First-principles data

Task: estimate the DFT (PBEsol) result for tetragonal YScO$_{2}$S in P4mm.
Answer: lowest optical phonon at the zone centre (negative if imaginary) 145.4 cm⁻¹, mean electronic relative permittivity 5.019, mean lattice thermal conductivity at 300 K 13.99 W/(m K), lattice thermal conductivity across the c axis at 300 K 16.25 W/(m K), mean lattice thermal conductivity at 300 K with a single isotope of each element 14.02 W/(m K) and long-wavelength refractive index (mean over directions) 2.240

Q: What does DFT (PBEsol) give for wurtzite MgTe in P63mc?
A: The lowest optical phonon at the zone centre (negative if imaginary) is 36.35 cm⁻¹, the mean lattice thermal conductivity at 300 K is 8.310 W/(m K), the lattice thermal conductivity across the c axis at 300 K is 7.858 W/(m K) and the mean lattice thermal conductivity at 300 K with a single isotope of each element is 8.541 W/(m K).

Q: What does r2SCAN meta-GGA give for Ba2AuAs in Fm-3m?
A: The volume is 31.7 Å³ per atom.

Task: estimate the DFT (PBEsol) result for tetragonal Y$_{6}$Co$_{4}$NiPd intermetallic in I4/mmm.
Answer: energy of mixing from Y3Co2Ni and Y3Co2Pd in the P4/mmm structure 4.761 meV/atom, Poisson's ratio (Hill average) 0.302, longitudinal speed of sound in a polycrystal 4.668 km/s, transverse speed of sound in a polycrystal 2.484 km/s and elastic Debye temperature 312.2 K